Computed values

crystal, system, theory, remark, result
"TiC (100), bare", "reaction BuSH → C4H9S* + H* (by C-H scission; BuSH = butanethiol), 1.21 nm² cell", optB88-vdW//r²SCAN+rVV10, not checked against measurements, reaction energy (from the separated reactants to the adsorbed products) 0.05 eV
"fluorinated α-Al2O3(0001), with 15.3 F per nm²", "ligand transfer F* + BCl3 → Cl* + BFCl2, which hands Cl to a top Al atom (originally bonded to 3 O and 3 F; already with 1 Cl in place of as many F), 1.37 nm² cell", HSE06-D3(BJ)//r²SCAN+rVV10, not checked against measurements; a surface atom is also pulled from its site; the product has a lower form, reaction energy (from the separated reactants to the separated products) 2.01 eV; desorption energy of the gaseous product 0.20 eV